Q: What does LDA give for a neutral missing arsenic atom (site 1 of 8) in InAl₃B₄As₈ (space group Cm) (supercell size: 48 atoms)?
A: The DOS within ~0.4 eV of E_F is 0.108 states/eV per atom.

Task: estimate the GGA-PBEsol result for a neutral missing zirconium atom in FeZrF₆ (iron zirconium fluoride) (space group Fm-3m) (supercell size: 32 atoms).
Answer: DOS within ~0.4 eV of E_F 0.373 states/eV per atom, spin polarization near the Fermi level -31.63 %, net spin magnetic moment per cell 18.35 μ_B and largest local magnetic moment (spin contribution) 3.825 μ_B